Q: What does r2SCAN give for Sr₂SnO₂S₂ (C2/m, monoclinic)?
A: The formation enthalpy is -2.16 eV per atom.